{"formula": "adsorbed CH3C(C)CHCCH3 on Ru(0001)", "xc": "rev-vdW-DF2", "shortest interfacial C–Ru bond, adsorbate C to surface Ru [angstrom]": 1.97, "shortest interfacial H–Ru bond, adsorbate H to surface Ru [angstrom]": 1.99, "longest carbon-carbon bond length in the adsorbate [angstrom]": 1.51}